r²SCAN run on monoclinic Ba2LaO6Ta in P21/c finished: total (electronic + ionic) dielectric constant = 38.1; vs lab value: Ba2LaO6Ta (phase not stated): static permittivity = 37.1 (ceramic, microwave frequency)
r²SCAN run on SrCaO2 in P-4m2 finished: total (electronic + ionic) dielectric constant = 6.8
PBEsol run on BeGa2Te3Se in P1 (remark: doubtful) finished: total (electronic + ionic) dielectric constant = 12.8
PBEsol run on monoclinic Ca3O8Ta2 in C2/m finished: total (electronic + ionic) dielectric constant = 16.3